Calculated properties

Pd2 Si2 Sr1(100) surface (#139), 10.7 Å film by AM05 -> average DOS within approximately ±0.2 eV of the Fermi level 0.552 states/eV per atom